Calculated properties

When a single Ir adatom at a close-packed step on the Rh(100) surface is calculated with transition-state theory on RPBE with PBEsol's prefactor (remark: the same calculation in r2SCAN+rVV10 missed its lab check on barriers; the prefactor is assumed, and may be tenfold off), the Γex per path for step descent at 25 °C is 0.012 s⁻¹, the Γex per path for step descent at 100 °C is 9.0 s⁻¹, the Γex per path for step descent at 250 °C is 16000 s⁻¹ and the Γex per path for step descent at 400 °C is 1.1e+06 s⁻¹.